According to DFT (LDA), hexagonal Mn<sub>4</sub>SnSb<sub>3</sub> (P-6m2) (up-up-down spin configuration) (remark: doubtful) has an energy relative to the parallel start of 25.48 meV per Mn atom.
According to HSE12s, MnB4 (Immm) (spins up-up-down) (remark: doubtful: it includes the strain energy of another functional's geometry) has an energy relative to the parallel start of -32.16 meV per Mn atom.
According to HISS, hexagonal MnSe (P6<sub>3</sub>/mmc) (spin spiral with a rotation angle of 90°) (remark: doubtful: the result may owe much to the strain of another method's geometry) has an energy relative to the parallel start of -131.6 meV per Mn atom.
According to HISS, rhombohedral Mn<sub>3</sub>Cu<sub>3</sub>Se<sub>8</sub> (R-3m) (up-up-down spin configuration) (remark: doubtful: the result may owe much to the strain of another method's geometry) has an energy relative to the parallel start of 104.7 meV per Mn atom.
According to r2SCAN+SOC, orthorhombic LaMnGe (Pmmn) (two-up, two-down spin sequence) (remark: doubtful: it includes the strain energy of another functional's geometry) has an energy relative to the parallel start of -179.4 meV per Mn atom.
According to CAM-B3LYP, Mn2GeCl6 (C2/m) (spins 90° spiral) (remark: doubtful: the k-mesh, or the interpolation on it, may be too coarse) has an energy relative to the parallel start of -12.32 meV per Mn atom.
According to DFT (LDA), orthorhombic Mn<sub>2</sub>PtAl<sub>3</sub> (Pmmm) (↑↓↑↓ spin order) (remark: doubtful: it includes the strain energy of another functional's geometry) has an energy relative to the parallel start of -2.457 meV per Mn atom.
At the DFT-r2SCAN level, cubic LiMnAu<sub>2</sub> (Fm-3m) (two-up, two-down spin sequence) (remark: doubtful) shows an energy relative to the parallel start of 19.48 meV per Mn atom.